Relaxed structures from a DFT study of CoCp(CO)2 adsorbed on amorphous SiO2 with 4.1 OH per nm²

They can include metastable forms and reference structures, such as a clean host or a free molecule. Learned potentials proposed many of the starting structures, and made any amorphous part.

A slab (C7CoH17O62Si29), relaxed in r2SCAN+rVV10 with the first 34 atoms held:
116
Lattice="12.0481 0 0 -0.1842 12.0409 0 0 0 32" pbc="T T F"
H 6.495 8.504 5
H 1.397 2.37 5.221
H 5.891 4.253 5.189
H 11.44 11.547 5.236
O 0.269 11.591 5.618
O 0.771 2.226 5.933
O 8.161 3.645 6.092
H 10.633 4.226 6.212
Si 6.606 3.958 6.436
Si 6.571 8.685 6.449
Si 0.771 0.764 6.654
O 7.192 10.182 6.744
H 2.94 4.14 6.884
Si 9.444 3.98 7.027
O 5.941 2.668 7.147
O 7.549 7.546 7.092
O 5.076 8.57 7.086
O 2.237 0.405 7.21
O 6.488 5.182 7.481
O 9.145 0.083 7.704
O 11.695 0.874 7.784
O 9.067 5.368 7.81
O 3.884 10.753 7.875
O 9.703 2.679 7.951
Si 7.654 6.183 7.968
Si 7.948 10.878 8
Si 3.326 0.06 8.346
Si 10.2 1.178 8.301
Si 4.285 9.267 8.312
O 8.806 9.659 8.647
O 2.967 8.441 8.835
O 6.863 11.426 9.101
O 5.329 9.28 9.562
O 2.308 11.819 9.685
Si 3.012 4.296 8.332
O 2.999 5.891 8.483
O 4.471 1.167 8.663
Si 5.368 2.518 8.672
O 4.383 3.749 8.989
O 1.806 3.584 9.153
O 7.309 6.415 9.534
Si 2.84 7.027 9.589
O 6.525 2.638 9.821
O 10.363 1.093 9.899
Si 9.201 9.464 10.211
O 1.406 6.795 10.313
O 10.702 9.958 10.469
O 11.733 3.275 10.563
O 4.124 7.042 10.598
Si 1.298 3.312 10.669
O 8.994 7.95 10.706
Si 7.123 11.493 10.705
O 9.058 3.184 10.769
Si 10.459 2.352 10.921
Si 4.958 8.416 10.916
O 7.987 0.868 10.998
Si 7.626 2.436 11.003
Si 7.644 7.084 10.96
Si 2.008 0.284 11.137
O 8.193 10.363 11.099
O 1.957 1.92 11.225
O 0.331 11.785 11.337
O 6.404 8.009 11.485
O 1.701 4.569 11.645
O 5.889 11.356 11.747
Si 1.182 6.116 11.779
Si 11.466 10.537 11.768
O 3.981 9.282 11.86
O 7.9 6.054 12.173
O 0.32 9.3 12.281
O 2.757 11.639 12.275
O 10.729 1.801 12.407
O 11.716 6.126 12.379
O 7.185 2.733 12.533
O 1.978 7.156 12.755
O 10.412 11.151 12.849
H 4.409 5.403 12.931
H 3.561 2.845 13.026
Si 3.371 10.297 12.966
Si 1.19 8.46 13.367
Si 5.965 11.309 13.399
Si 10.36 0.616 13.451
O 8.784 0.806 13.749
Si 8.201 6.528 13.716
O 9.665 7.256 13.689
H 8.031 10.503 13.684
C 4.053 3.39 13.817
C 4.492 4.725 13.767
Si 11.151 6.66 13.831
Si 7.497 1.813 13.864
O 2.298 9.504 13.894
O 7.119 10.268 13.888
O 4.569 10.73 13.943
O 6.278 0.753 13.995
H 7.035 8.443 14.101
O 7.071 7.494 14.316
O 0.105 7.82 14.389
O 8.289 5.219 14.678
O 11.302 0.69 14.751
O 10.982 5.432 14.883
H 7.683 3.693 15.017
H 11.639 4.742 15.015
H 9.203 5.074 14.989
C 4.339 2.87 15.134
C 5.028 5.045 15.061
H 11.521 1.534 15.156
O 7.638 2.726 15.162
Co 3.072 4.484 15.291
H 5.43 6.006 15.343
H 4.115 1.87 15.47
C 1.588 3.703 15.491
O 0.549 3.188 15.625
C 4.968 3.884 15.888
C 2.559 5.997 15.933
O 2.257 7.014 16.372
H 5.318 3.805 16.904

A slab (C7CoH17O62Si29), relaxed in r2SCAN+rVV10 with the first 34 atoms held:
116
Lattice="12.0481 0 0 -0.1842 12.0409 0 0 0 32" pbc="T T F"
H 6.495 8.504 5
H 1.397 2.37 5.221
H 5.891 4.253 5.189
H 11.44 11.547 5.236
O 0.269 11.591 5.618
O 0.771 2.226 5.933
O 8.161 3.645 6.092
H 10.633 4.226 6.212
Si 6.606 3.958 6.436
Si 6.571 8.685 6.449
Si 0.771 0.764 6.654
O 7.192 10.182 6.744
H 2.94 4.14 6.884
Si 9.444 3.98 7.027
O 5.941 2.668 7.147
O 7.549 7.546 7.092
O 5.076 8.57 7.086
O 2.237 0.405 7.21
O 6.488 5.182 7.481
O 9.145 0.083 7.704
O 11.695 0.874 7.784
O 9.067 5.368 7.81
O 3.884 10.753 7.875
O 9.703 2.679 7.951
Si 7.654 6.183 7.968
Si 7.948 10.878 8
Si 3.326 0.06 8.346
Si 10.2 1.178 8.301
Si 4.285 9.267 8.312
O 8.806 9.659 8.647
O 2.967 8.441 8.835
O 6.863 11.426 9.101
O 5.329 9.28 9.562
O 2.308 11.819 9.685
Si 3.015 4.294 8.329
O 3.019 5.89 8.462
O 4.472 1.163 8.66
Si 5.368 2.513 8.671
O 4.381 3.742 8.991
O 1.8 3.595 9.149
O 7.315 6.419 9.535
Si 2.85 7.021 9.571
O 6.525 2.622 9.818
O 10.345 1.09 9.902
Si 9.197 9.466 10.213
O 1.402 6.791 10.266
O 11.718 3.27 10.546
O 10.689 9.979 10.48
O 4.128 7.032 10.585
Si 1.283 3.314 10.659
O 8.995 7.953 10.716
Si 7.11 11.486 10.706
O 9.039 3.175 10.784
Si 10.445 2.351 10.923
Si 4.959 8.405 10.912
O 7.962 0.858 11.041
Si 7.606 2.43 11.019
Si 7.65 7.078 10.966
Si 2.003 0.284 11.136
O 8.181 10.356 11.1
O 1.946 1.923 11.217
O 0.325 11.793 11.349
O 6.401 7.992 11.495
O 1.673 4.579 11.635
Si 1.159 6.131 11.732
O 5.869 11.317 11.732
O 3.966 9.267 11.846
Si 11.432 10.569 11.787
O 7.927 6.035 12.165
O 11.691 6.178 12.313
O 0.265 9.324 12.321
O 2.754 11.634 12.273
O 10.725 1.813 12.41
O 7.133 2.75 12.534
O 1.96 7.168 12.711
O 10.362 11.2 12.845
Si 3.365 10.285 12.955
H 2.862 2.782 13.332
H 3.719 5.339 13.421
Si 1.173 8.462 13.355
Si 5.958 11.269 13.384
Si 10.324 0.66 13.477
H 8.018 10.398 13.563
Si 8.236 6.428 13.725
O 9.685 7.178 13.747
O 8.772 0.937 13.822
Si 11.189 6.622 13.819
Si 7.407 1.84 13.883
O 2.289 9.495 13.881
O 7.118 10.234 13.869
O 4.566 10.69 13.938
O 6.247 0.717 13.963
C 3.4 3.254 14.138
C 3.844 4.587 14.183
H 7.002 8.274 14.159
O 7.085 7.334 14.381
O 0.13 7.787 14.395
O 8.383 5.073 14.616
O 11.292 0.687 14.76
O 11.162 5.323 14.8
H 9.292 4.909 14.917
H -0.035 4.903 15.006
H 7.577 3.683 15.075
O 7.338 2.742 15.197
H 11.316 1.423 15.378
C 3.769 2.625 15.38
C 4.483 4.788 15.457
H 3.558 1.6 15.646
Co 2.525 4.221 15.778
H 4.918 5.718 15.791
C 4.468 3.564 16.177
C 1.146 3.339 16.259
C 2.012 5.717 16.462
O 0.219 2.733 16.598
O 1.702 6.71 16.949
H 4.89 3.389 17.152
